compound  symmetry  method  lattice parameter along the a axis [angstrom]  c-axis lattice parameter [angstrom]  ρ [g cm⁻³]  mean distance to the closest neighbouring atom [angstrom]
HgSc2S2Te2  R3m  PBE+D3(BJ)  4.113  40.49  5.121  2.623